Compound & Space group & Functional & Result \\
\hline
Al$_{5}$Co & P4/mmm & EAM (force field) & second-order elastic constant C$_{44}$ 38.72 GPa; Voigt-Reuss-Hill Poisson ratio ν$_{VRH}$ 0.319; polycrystalline longitudinal elastic wave velocity v$_{l}$ 6.077 km s⁻¹; polycrystalline shear wave velocity 3.131 km s⁻¹; θ$_{D}$ from elastic constants 417.3 K \\
AlGa$_{4}$InN$_{6}$ & P3m1 & PET-OMAD-S (machine-learned potential) & second-order elastic constant C$_{44}$ 73.68 GPa; Voigt-Reuss-Hill Poisson ratio ν$_{VRH}$ 0.278; estimated Vickers hardness (empirical correlation) 13.43 GPa; polycrystalline longitudinal elastic wave velocity v$_{l}$ 7.013 km s⁻¹; polycrystalline shear wave velocity 3.890 km s⁻¹; θ$_{D}$ from elastic constants 565.3 K \\
SnTa$_{3}$Se$_{6}$ & P6$_{3}$/mcm & MACE-MPA-0 (machine-learned potential) & second-order elastic constant C$_{44}$ 23.90 GPa; Voigt-Reuss-Hill Poisson ratio ν$_{VRH}$ 0.270; polycrystalline longitudinal elastic wave velocity v$_{l}$ 3.590 km s⁻¹; polycrystalline shear wave velocity 2.015 km s⁻¹; θ$_{D}$ from elastic constants 230.7 K \\
YScN$_{2}$ & P4/mmm & DFT (PBE) & second-order elastic constant C$_{44}$ 139.3 GPa; Voigt-Reuss-Hill Poisson ratio ν$_{VRH}$ 0.195; polycrystalline longitudinal elastic wave velocity v$_{l}$ 8.320 km s⁻¹; polycrystalline shear wave velocity 5.120 km s⁻¹; θ$_{D}$ from elastic constants 711.2 K \\